Calculated properties

At the RPBE//rev-vdW-DF2 level, OOH* on Ir(111) at an acac precoverage of 3.1 nm⁻² (1.61 nm² cell, acac: acetylacetonate) (remark: the same calculation in rev-vdW-DF2 missed its lab check on clean surfaces; the layer rearranges into a lower form than its reference; an adsorbed state may be short-lived; the layer has a lower arrangement that the search missed; the search may have missed a lower arrangement of the layer) shows a formation energy (against H2O(g) and H2(g)) of 4.41 eV.
At the r2SCAN+rVV10//rev-vdW-DF2 level, BH2 adsorbed on the Rh (100) facet (remark: the same calculation in rev-vdW-DF2 missed its lab check) shows a formation energy (against BH3(g) and H2(g)) of -3.18 eV.